DFT results

- Si2TiZr, (010) film, ~14 Å thick, indexed on the ordered crystal's axes, outermost Zr replaced by Nb: DFT (PBE) DOS near EF (about ±0.2 eV) 0.559 states/eV per atom
- (010)-oriented C3Ge2Si surface (Cm), 8.0-Å-thick slab: hybrid DFT (HSE06) (remark: doubtful: the step to a band edge, which was taken from another method's bands, may not hold here) calculated energy band gap 0.0 eV
- (100)-oriented AgIn surface (C2/m), 14.4-Å-thick slab: DFT (PBE) (remark: doubtful) DOS near EF (about ±0.2 eV) 0.333 states/eV per atom
- InGaSeTe (Cm): PBE+D3(BJ) cell volume per atom 30 A^3/atom
- CuO6V2 (P-1), neutral O vacancy (site 3 of 3), 36-atom host supercell, chemical potentials taken from the elemental phases: r²SCAN+D3(BJ)-ATM (remark: doubtful: it includes the strain energy of another functional's geometry) formation energy E_f 3.3 eV
- In6Se3Te2S (Cm), sheet, 1 layer: r²SCAN+D4 calculated lowest direct bandgap 2.022 eV
- (11-20)-oriented LaLuO6Y2 surface (P3m1), 3.7-Å-thick slab: HSE06@PBE calculated energy band gap 4.3 eV
- Fe2MnNi5Pt4 (P4mm), Ni-site Au (next to 4 Fe, 4 Ni and 4 Pt), 10% Au substitution: DFT (PBEsol) DOS near EF (about ±0.4 eV) 0.942 states/eV per atom, spin polarization ratio near the Fermi energy -34.87 %, total spin moment ms of the cell 28 Bohr magnetons, highest spin moment of any atom 3.461 Bohr magnetons
- CrMoTe4 (P-6m2), neutral Te vacancy (next to 3 Cr), 24-atom host supercell, chemical potentials taken from the elemental phases: DFT-LDA (remark: doubtful: it includes the strain energy of another functional's geometry) formation energy E_f 1.4 eV
- Ti3Co3Si2Ge (P-6): DFT (PBEsol) DOS near EF (about ±0.4 eV) 0.747 states/eV per atom, highest spin moment of any atom 0.001 Bohr magnetons
- CSi3 (P3m1): LAK DOS near EF (about ±0.4 eV) 0.082 states/eV per atom
- (11-20)-oriented MgSe2Zn surface (R3m), 6.1-Å-thick slab: DFT-LDA valence band maximum below the vacuum level 5.9 eV